Computed values

compound & case & theory & remark & lg(A/s⁻¹) for the forward reaction of the adsorbed reactant, T = 250 °C & log10 of the first-order rate constant for reaction of the adsorbed species, in s⁻¹, at 250 °C \\
\hline
methyl-terminated amorphous SiO$_2$ with residual OH (2.8 Si-CH$_3$ and 1.4 OH per nm²), a model of SiOCH & reaction O-H* + Ru(chd)(CO)3 → O-Ru(CO)3(chd·H)* (Ru(chd)(CO)3 = tricarbonyl(1,3-cyclohexadiene)ruthenium) at a full inhibitor layer of (dimethylamino)trimethylsilane (bound by SiMe3(NMe2) + H* → SiC3H9* + C2H7N; 0.7 per nm²), 10 Pa gas pressure, 1.45 nm² cell & transition-state theory on r2SCAN+rVV10 & not checked against measurements; from a constrained structure, not a true saddle; one patch of a glass that a learned potential made; the slab may have a lower form; with estimated vibrations & 11.5 & -26.8 \\
bare Ru(0001) & reaction [C7H5O]* + HfCp(NMe2)3 → NMe2* + [C7H5O]Hf(C5H5)(NMe2)2* (HfCp(NMe2)3 = (cyclopentadienyl)tris(dimethylamido)hafnium) at a full inhibitor layer of benzaldehyde (bound by benzaldehyde → C7H5O* + ½ H2; 2.5 per nm²), less one molecule per cell,, 1.57 nm² cell, gas at 10 Pa & transition-state theory on r2SCAN+rVV10 & not checked against measurements; an unconfirmed saddle; with estimated vibrations & 8.4 & -1.9 \\